Calculated properties

[DFT-r2SCAN] Cl_Si at the (114)[1-10] symmetric tilt grain boundary in C11b WSi2, substituting for Si 0.2 Å from the boundary plane, one solute atom per 0.82 nm² (remark: not checked against measurements): impurity segregation energy with respect to a substitutional lattice site in bulk WSi2 (negative if bound) = -1.88 eV